Simulation summary

- rhombohedral Cd2 In2 O5 (space group R3m, rhombohedral), neutral native Cd interstitial, vs. pure elements, 36 atoms/cell: SevenNet-0+D3(BJ) (machine-learned potential) formation energy 1.89 eV
- Ca2Pt7GaSi3 (space group I-4m2), Hf substituting for Ca, 1 in 4: DFT-HSE06 substitutional energy 0.39 eV
- orthorhombic Pt1 Ti4 Zr1 (space group Cmmm, orthorhombic): DFT-r2SCAN volume per atom 17.5 Å³/atom
- La3RhAu, (110) film, about 12 Å thick (on the ordered crystal's own axes), with Lu for the outermost La: DFT-r2SCAN density of electronic states g(E) within roughly 0.2 eV on either side of the Fermi level 0.969 states/eV per atom